Compound; Case; Functional; Remark; Result
dissociation step *SiH₃OH → *SiH₃ + *OH on the (321) facet of Mo; -; RPBE//rev-vdW-DF2; it probably has a faster way to split; "energy barrier for the surface reaction from the adsorbed initial state 0.53 eV; transition-state energy relative to the gas-phase reactant -1.14 eV"
reaction Ru(EtCp)(dmpd)* → Ru(CH3C(CH)CHC(CH2)CH3)(EtCp)* + H* on Ru(0001) precovered with 7.5 O per nm²; 1.59 nm² cell, dmpd: 2,4-dimethylpentadienyl; r²SCAN+rVV10//rev-vdW-DF2; the same calculation in rev-vdW-DF2 missed its lab check on clean surfaces' barriers; "energy barrier for the surface reaction from the adsorbed initial state 0.53 eV; transition-state energy relative to that on the clean surface, both referenced to the gas phase 0.32 eV"
reaction Ir(MeCp)(cod)* → Ir(cod)* + (MeCp)* on Ir(211); cod: 1,5-cyclooctadiene; optB88-vdW//rev-vdW-DF2; the same calculation in rev-vdW-DF2 missed its lab check; "energy barrier for the surface reaction from the adsorbed initial state 0.37 eV; transition-state energy relative to the gas-phase reactant -3.88 eV"
CH₃OH* → CH₃O* + H* on Rh(211); -; rev-vdW-DF2; this method missed its lab check; "energy barrier for the surface reaction from the adsorbed initial state 0.51 eV; transition-state energy relative to the gas-phase reactant -0.31 eV"